DFT results

NbMoNi2Al4 in P-4m2, neutral antisite molybdenum on the aluminum sublattice (Mo(Al)) (next to 4 Al, 2 Mo, 2 Nb and 4 Ni), 32-atom simulation cell
functional: BEEF-vdW
density of states within about 0.4 eV of the Fermi level: 0.845 states/eV per atom

In3Se in R-3m, iodine-for-selenium substitution (I(Se)), site fraction 1/7
functional: HSE06
density of states within about 0.4 eV of the Fermi level: 0.343 states/eV per atom

MgLaAgIn in F-43m, cadmium-for-indium substitution (Cd(In)), site fraction 1/8
functional: PBEsol
density of states within about 0.4 eV of the Fermi level: 0.418 states/eV per atom

CuMo7N8 in Aem2, intermediate defect pair
functional: HSE06
remark: doubtful: the cells may differ in a second way, such as a distortion that only some of them made, so their differences needn't come from the stated change
density of states within about 0.4 eV of the Fermi level: 0.227 states/eV per atom

Fe5Co2Ni5 in C2/m
functional: r2SCAN
density of states within about 0.4 eV of the Fermi level: 0.647 states/eV per atom
spin polarisation near the Fermi level: -59.38 %
largest spin moment on one atom: 3.044 μB

Sc2CoGa in Fm-3m, neutral Sc-on-Ga antisite, 32-atom cell
functional: HSEsol
remark: not the ground state
density of states within about 0.4 eV of the Fermi level: 0.410 states/eV per atom
spin polarisation near the Fermi level: 2.32 %
net spin moment of the cell: 7.53 μB
largest spin moment on one atom: 1.854 μB

Fe3Co2Pd4Ni3 in Pmm2, neutral palladium monovacancy (V(Pd)) (site 2 of 4), 48-atom simulation cell
functional: N12
density of states within about 0.4 eV of the Fermi level: 0.943 states/eV per atom
spin polarisation near the Fermi level: -63.72 %
net spin moment of the cell: 59.68 μB
largest spin moment on one atom: 2.949 μB

Ca3YZr2N6 in C2/m
functional: r2SCAN+D3(BJ)
density of states within about 0.4 eV of the Fermi level: 0.569 states/eV per atom

Ru4IrNi2 in P3m1
functional: r2SCAN
density of states within about 0.4 eV of the Fermi level: 1.089 states/eV per atom

HfTaS2Se2 in P3m1, neutral S-on-Se antisite (next to 3 Hf), 24-atom cell
functional: HSE06+D3(BJ)
density of states within about 0.4 eV of the Fermi level: 0.289 states/eV per atom

ZrPtIn5 in P4/mmm, Ag substituting for In (11-fold site), 1 in 20
functional: HSE06
density of states within about 0.4 eV of the Fermi level: 0.335 states/eV per atom

Hf3MnIr2 in P4/mmm, neutral antisite iridium on the manganese sublattice (Ir(Mn)), 24-atom simulation cell
functional: HSE03
density of states within about 0.4 eV of the Fermi level: 0.443 states/eV per atom